Simulation summary

Sn2SeBr2 [R-3m]
functional: HSE06 with spin-orbit coupling
HSE06 direct–fundamental gap difference including SOC: 0.00 eV
HSE06 energy gap without minus with spin-orbit interaction: 0.07 eV

Cs2PtTe2 (011) [Immm]
functional: r²SCAN+rVV10
surface energy σ: 0.3 J/m²

Ba3Lu2O6 [Cmce]
functional: r²SCAN
B_0: 95 GPa

KLi3Te2 [C2/m]
functional: r²SCAN
ΔH_f: -1.2 eV atom⁻¹

Rb3Au4 [Cmcm]
functional: r²SCAN, from the optical spectrum
free-carrier plasma energy: 3.16 eV

TmIr3B2 [P6/mmm]
functional: r²SCAN
ΔH_f: -0.8 eV atom⁻¹

Hg6Si2O7 [C2/m]
functional: HSE06
calculated bandgap: 2.4 eV

In8Sn [I4/mmm], (301) surface
functional: r²SCAN
vacuum work function: 3.8 eV